Simulation summary

Ba4I2PbSe in P2/m, I-site Cl (site 1 of 2), 1 in 8
functional: mBEEF
remark: doubtful: it includes the strain energy of another functional's geometry
substitution energy: -0.67 eV

ClI2Zr in Amm2, I-site Te (site 2 of 3), 1 in 16
functional: HSE06+D3(BJ)
substitution energy: 0.98 eV

scheelite scandium vanadate, Sc-site Sb, 1 in 4
functional: HSE
substitution energy: 7.09 eV

bismuth arsenide Bi4As3 in R-3m, Bi-site Mg (3-fold site), 1 in 16
functional: LDA
remark: doubtful
substitution energy: -0.67 eV

BaMgGa in P4/nmm, Si substituting for Ga, 1 in 8
functional: GGA-PBEsol
substitution energy: -0.22 eV

Ag2BaGeSe4 in I222, Ge-site Sn, 1 in 4
functional: rev-vdW-DF2
remark: doubtful: it includes the strain energy of another functional's geometry
substitution energy: -0.07 eV

OSeZn2 in I-42d, Se-site S, 1 in 8
functional: GGA-PBEsol
substitution energy: -0.36 eV

Heusler AlCu2Ti, Ti-site Ge, 1 in 8
functional: SevenNet-0 (machine-learned potential)
substitution energy: 1.65 eV

intermetallic Ta2NbW3 in C2/m, Ta-site Mo (site 2 of 3), 1 in 12
functional: r²SCAN
substitution energy: -0.08 eV

Zn5Se4Te in Cm, Fe substituting for Zn (next to 3 Se and 1 Te), 1 in 15
functional: GGA-PBEsol
substitution energy: 1.71 eV

scandium monoxide (ScO) in P63/mmc, O-site N, 1 in 18
functional: SevenNet-0 (machine-learned potential)
substitution energy: 2.14 eV

willemite (zinc silicate), Zn-site Mg (site 2 of 2), 1 in 12
functional: SevenNet-0 (machine-learned potential)
substitution energy: -2.66 eV

Cd2Hg2SeTe3 in P-4m2, Zn substituting for Hg, 1 in 8
functional: r²SCAN
substitution energy: -0.71 eV

intermetallic Ta2Ru3Pd3 in Pmmm, Pd-site In (next to 2 Pd, 6 Ru and 4 Ta), 1 in 12
functional: GGA-PBEsol
substitution energy: 0.51 eV

Zr3RuRh2 in P4/mmm, Mn substituting for Ru, 1 in 4
functional: r²SCAN
substitution energy: 1.28 eV

HfSeTe in Cm, Te-site Sb (site 4 of 5), 1 in 10
functional: HSE06+D3(BJ)
substitution energy: 1.68 eV

ordered Ba0.5Sr0.5Te in R3m, Te-site Sb (site 2 of 2), 1 in 14
functional: MACE-MPA-0 (machine-learned potential)
substitution energy: 1.98 eV

ordered In0.125Ga0.875P0.625As0.375 in Pm, P-site C (site 1 of 5), 1 in 10
functional: r²SCAN
substitution energy: 3.11 eV

A15 IrNb3, Ir-site W, 1 in 8
functional: optB88-vdW
remark: doubtful: it includes the strain energy of another functional's geometry
substitution energy: 1.55 eV

In3GaAs4 in Amm2, S substituting for As (site 4 of 5), 1 in 16
functional: LDA
remark: doubtful: it includes the strain energy of another functional's geometry
substitution energy: -0.24 eV

cadmium mercury zinc telluride Cd3HgZn2Te6 in Pm, Te-site Sb (next to 1 Cd and 3 Zn), 1 in 12
functional: GGA-PBEsol
substitution energy: 1.38 eV

scandium tin selenide Sc6SnSe5 in C2/m, Sc-site Ta (site 1 of 2), 1 in 24
functional: GGA-PBEsol
substitution energy: 3.49 eV

intermetallic YbPdPb in P-62m, Yb-site Y, 1 in 9
functional: GGA-PBEsol
substitution energy: -0.31 eV

YbBO3 in R-3c, Ga substituting for B, 1 in 8
functional: r²SCAN
substitution energy: 3.07 eV